A Si atom occupying a Ga lattice site (SiGa) in beta-Ga2O3 (Ga_tet site, +1 charge state) was studied in PBEsol (partly with r2SCAN force constants) + T-matrix (remark: not checked against measurements; the defect's scattering is probably a little low; a charged defect's resonance can depend on the cell's size), where its lowest resonance frequency in phonon scattering from the phase shifts, including broad resonances equals 5.5 THz.
Ni(CH2CHCH2)2* → Ni(CH2CHCH2)(CH2CHCH)* + H* on the Al-terminated Ni2Al3(10-11) surface was studied in harmonic transition-state theory on rev-vdW-DF2 (remark: this method missed its lab check on barriers), where its base-10 logarithm of the forward reaction rate constant in s⁻¹ at 200 °C equals 5.9, its base-10 logarithm of the forward reaction rate constant in s⁻¹ at 300 °C equals 7.1, its base-10 logarithm of the forward reaction rate constant in s⁻¹ at 400 °C equals 7.9, its log₁₀(k_−1/s⁻¹), reverse step, per site with θ = 1 for each reacting adsorbate, T = 300 °C equals 1.1 and its log10 γ at 300 °C, γ = reaction probability per gas-surface collision equals 0.0.
Within HSE06 hybrid DFT, P on C's site next to vanadium (V, which isn't a vacancy) on Si's site in 4H-SiC (P63mc) (in its lowest form at each charge) (remark: not checked against measurements) is found to have a lowest eigenvalue of the elastic dipole tensor in charge state +1, with the Fermi level at the VBM (positive for lattice expansion) of 6.1 eV, a middle principal elastic dipole moment at charge +1, Fermi level at VBM (sign convention: positive expands the crystal) of 25.4 eV and a highest elastic dipole principal value for the defect with charge +1, Fermi level at the top of the valence band (expansion positive) of 25.7 eV.
Within HSE06 ΔSCF on r2SCAN geometries, substitutional S adjacent to substitutional Al (SC–AlC) in C (Fd-3m, no. 227) (charge -1, atom: Al with 3 C at 1.74 to 1.75 Å and 1 S at 1.99 Å, part of the defect) (remark: such values missed their lab check, which had only other elements; one k-point can split like atoms by about 0.3 eV) is found to have an Al 2p BE shift referenced to the aluminum-on-carbon defect with charge -1 of 0.62 eV.
Interstitial Rh (Rh_{i}) in WC (P-6m2, no. 187) was studied in RPBE on r2SCAN geometries (remark: not checked against measurements), where its solution energy of Rh relative to bulk Rh equals 10.29 eV.
Within rev-vdW-DF2 on r2SCAN+rVV10 geometries, a single Si atom interacting with a perfect free-standing monolayer of 1H-WSe2 (remark: barely checked against measurements; a lower state that displaces an atom of the sheet isn't counted) is found to have an atomic binding energy at the strongest binding site (free-atom reference, exothermic positive) of 1.25 eV.
The reaction Ge-Se + HF → Ge-F + H-Se of one molecule with one Ge-Se bond in amorphous phase of GeSe2 (product state for one 2.44 Å Ge–Se bond chosen for a low-energy transition state, attacked Ge bonded to 2 Se, leaving Se bonded to 2 Ge with a bond angle of 94°) was studied in r2SCAN+rVV10 (remark: a learned potential made the glass; the attacked bond doesn't fully break), where its Bader charge on the attacked Ge atom equals 1.04 e, its Bader charge q(Se) of the leaving atom equals -0.18 e, its Bader effective charge of the F atom originating from the molecule equals -0.75 e and its net Bader charge on the transferring H equals -0.01 e.
Within GGA-PBEsol, the band of the bend of OH bonded to Ga and In (the highest in wavenumber of 3 such; one mode per cell) at the reacting site before the step O-H* + O-AlMe2* → (O)2AlMe* + CH4 (earlier: AlMe3 monomer binds at O-H and loses Me as CH4) on InGaZnO4 (amorphous, surface OH: 6.9 nm⁻²) (cell area 1.2 nm²) (remark: not checked against measurements; one small patch, and a learned potential made the glass) is found to have an IIR per cell (E ⊥ surface) of 3.2 km/mol.
Within HSE06 on r2SCAN geometries, 4H-SiC (P63mc) with Ti on 6.25% of the Si sites (3.0×10²¹ cm⁻³) (periodic array of neutral dopants, site beside 4 C (quasi-cubic), at the undoped r2SCAN lattice, site symmetry 3m, no spin-orbit coupling) (remark: not checked against measurements; another form is close in energy, and other methods may prefer it) is found to have a ΔE_VBM (doped minus undoped, host cores aligned) of -0.143 eV, a VBM spectral weight of 86 %, an atom-projected weight of Ti at the valence band edge EV of 1.0 %, a CBM shift upon doping, with host-core alignment of -0.048 eV, a conduction-band-edge spectral weight after doping of 85 % and a fraction of the conduction band edge state on titanium of 19 %.
Within transition-state theory with Eckart tunneling on ωB97M-V//ωB97X-D3(BJ), the gas-phase ligand exchange Cu(dmap)2 + SiH2Cl2 → CuH(dmap) + SiHCl2OCH(CH2N(CH3)2)(CH3) (dmap: 1-dimethylamino-2-propoxide) (remark: not checked against measurements; overstated, as the saddle lies below the reactants) is found to have a log10 of the high-pressure-limit rate constant (cm³ molecule⁻¹ s⁻¹) at 100 °C of -12.1, a log10 of the high-pressure-limit rate constant (cm³ molecule⁻¹ s⁻¹) at 200 °C of -13.1, a log10 of the high-pressure-limit rate constant (cm³ molecule⁻¹ s⁻¹) at 300 °C of -13.7 and a log10 of the high-pressure-limit rate constant (cm³ molecule⁻¹ s⁻¹) at 400 °C of -14.1.
Within RPBE//r2SCAN+rVV10, the etch step (*Ge)(*GeH)2Ge• + CH3F(g) → (*Ge)(*GeH)2GeF + CH3(g) (the dangling bond taking F from CH3F) on H-terminated Ge(110) (one H per surface Ge atom) (1.36 nm² surface cell) (remark: r2SCAN+rVV10 missed its lab check on barriers; semilocal DFT tends to lower or remove radicals' barriers) is found to have a ΔE‡ relative to the adsorbed reactants of 0.97 eV, an ETS (relative to separated reactants) of 1.05 eV, a reverse activation barrier with respect to the adsorbed final state of 0.82 eV and an effective activation energy Ea,eff (largest rise from any state to any subsequent state, desorption included) of 1.05 eV.
Within r2SCAN+rVV10, TaCl5 adsorbate on the clean (111) surface of platinum (not dissociated, surface concentration 0.94E14 cm-2) is found to have a surface deformation energy of 0.29 eV, an E(adsorbate in adsorbed geometry) − E(relaxed free adsorbate) of 3.13 eV, an interaction energy (E_int) of the distorted fragments, adsorbate and surface of -5.68 eV, an E_ads,nl (nonlocal dispersion part of the adsorption energy) of -0.97 eV, a ΔZPVE upon adsorption of 0.02 eV and a highest adsorbate harmonic frequency of 359 1/cm.
Within transition-state theory on r2SCAN+rVV10, the reaction O-H* + Ta(NMe2)5 → O-Ta(NMe2)4* + HNMe2 (first ligand exchange) on hydroxylated wurtzite ZnO(0001), with 5.6 bridging OH per nm² (1.08 nm² cell) (remark: this method missed its lab check on barriers; the polar slab has an unscreened field; the products lie above the transition state) is found to have a log10(k/s⁻¹) from the adsorbed state at 100 °C of 10.3, a log10(k/s⁻¹) from the adsorbed state at 200 °C of 10.8, a log10(k/s⁻¹) from the adsorbed state at 300 °C of 11.1 and a log10(k/s⁻¹) from the adsorbed state at 400 °C of 11.3.
An Ag atom occupying a Si lattice site (AgSi) in zincblende SiGe (atomically ordered alloy, nearly Cs-symmetric defect with q = 0 and S = 1/2) was studied in HSE06 hybrid DFT (remark: not the lowest state that a search found; not HSE06's ground state; may be spin-contaminated; sensitive to the k-mesh), where its total spin-up minus spin-down population of the Ag atoms equals 0.14 electrons, its total spin-up minus spin-down population of the Ge atoms equals 0.60 electrons and its total spin-up minus spin-down population of the Si atoms equals 0.26 electrons.
Within r2SCAN meta-GGA, C on Si's site next to Ga on Si's site in alpha-quartz SiO2 (P3221) (in its lowest form at each charge) (remark: the supercell may bias an open shell's anisotropy; not checked against measurements) is found to have a lowest eigenvalue of the elastic dipole tensor in charge state 0 (positive for lattice expansion) of -5.3 eV, an intermediate eigenvalue of the elastic dipole tensor in charge state 0 (positive for lattice expansion) of -0.5 eV and a largest eigenvalue of the defect force-dipole tensor at charge 0 (positive when the defect expands the lattice) of 6.7 eV.
Nb segregant at the Ta-terminated Rh(111)/WC-type TaN(0001) coincidence interface (1.00 nm² of interface per solute atom, surface cell ratio 16:13, relative rotation 13.9°, residual TaN strain 1.5% / 1.5%) was studied in r2SCAN meta-GGA (remark: not checked against measurements; an idealized interface, with no sites tried inside the TaN; the host has moments that may be an artifact; the conductor would break within itself first), where its ΔE_seg^s, bulk Rh substitutional site → TaN fracture surface (negative if segregation is favored) equals 2.46 eV.
Within HSE06 on r2SCAN geometries, a Ga atom (bonded to 4 O; 3.65 Å from the defect) at interstitial H (charge -1; as a hydroxyl; nearest metals Zn at 2.5 Å, Ga at 2.5 Å, Zn at 2.5 Å, Ga at 2.7 Å and Zn at 3.0 Å) in amorphous In-Ga-Zn-O (In:Ga:Zn = 1:3:6) (remark: such values missed their lab check; a learned potential made the glass; metals trap two of the electrons, and in HSE06 such forms are almost never as stable as charge +1; includes a lasting rearrangement of the glass) is found to have a ⁷¹Ga quadrupole coupling C_Q (eQV_zz/h) of -11.4 MHz.
Within G0W0@ωB97X-D3(BJ)//ωB97X-D3(BJ), gaseous CH3OO (name: methylperoxyl radical) (remark: not checked against measurements) is found to have a binding energy of the occupied level numbered 1 from the HOMO, degenerate sets counted once of 10.8 eV, a binding energy of the occupied level numbered 2 from the HOMO, degenerate sets counted once of 11.2 eV, a binding energy of the occupied level numbered 3 from the HOMO, degenerate sets counted once of 11.4 eV, a binding energy of the occupied level numbered 4 from the HOMO, degenerate sets counted once of 13.5 eV, a binding energy of the occupied level numbered 5 from the HOMO, degenerate sets counted once of 14.6 eV and a binding energy of the occupied level numbered 6 from the HOMO, degenerate sets counted once of 14.8 eV.
Within HSE06 hybrid DFT, a Re atom occupying a Si lattice site (ReSi) in beta-Si3N4 (P63/m, no. 176) (charge +1, spin 1, about Cs symmetry, nucleus: N with 2 Si at 1.76 Å and 1 Re at 1.94 Å, 1.94 Å from the atom with the most spin) is found to have a ¹⁴N Fermi contact hyperfine constant of -2.19 MHz, a dipolar hyperfine coupling T of ¹⁴N (A∥ = A_iso + 2T) of 2.39 MHz, a quadrupolar coupling constant CQ for nitrogen-14 of -1.67 MHz, a η of 0.44, a site spin magnetisation (Voronoi-cell integration) of 0.135 electrons and a p contribution to the site's PAW-sphere spin magnetisation of 0.062 electrons.
Within ωB97X-D3(BJ), the reactant complex of the gas-phase oxidative addition Rh(acac) + HF → RhH(acac)F (triplet; acac: acetylacetonate) (remark: a ground state's spin is unsure) is found to have an entropy with respect to the infinitely separated reactants (298 K, 1 bar) of -123.6 J/(mol K).
interstitially incorporated Mo in amorphous Hf2Si2O5N2 (net charge 0, mean of per-cell minimum-energy sites) was studied in PBEsol on r2SCAN geometries (remark: not checked against measurements; a learned potential made the glass; this method may prefer other sites), where its solution energy referenced to bulk Mo equals 3.05 eV and its solution energy relative to a free Mo atom equals -4.07 eV.
Within HSE06 on r2SCAN+rVV10 geometries, a BaTiO3–BaZrO3 perovskite superlattice with (111) orientation (1 and 1 cation planes in turn, stress-free, space group Fm-3m) (remark: not checked against measurements) is found to have a calculated Eg of 3.9 eV.
Within HSE06 on r2SCAN geometries, a Zn atom (bonded to 4 O; 3.37 Å from the defect) at an O vacancy (charge 0; the missing O was bonded to 3 Zn; nearest metals Zn at 1.6 Å, Zn at 1.7 Å, Zn at 2.1 Å, Zn at 3.0 Å and Zn at 3.0 Å) in amorphous In-Ga-Zn-O (In:Ga:Zn = 1:1:4) (remark: such values missed their lab check; a learned potential made the glass) is found to have a ⁶⁷Zn quadrupolar coupling constant C_Q of -16.7 MHz.
the reaction SiH2I2* → SiHI2* + H* on Si-terminated tetragonal MoSi2(112) precovered with 8.1 Cl per nm² (1.24 nm² cell) was studied in rev-vdW-DF2 (remark: this method missed its lab check on clean surfaces' barriers; the layer has a lower arrangement that the search missed; the surface itself rearranges; the layer rearranges into a higher form than its reference, and a lower one may exist; may include a further rebuilding of the surface), where its transition-state energy referenced to the vapor-phase reactant equals 1.68 eV.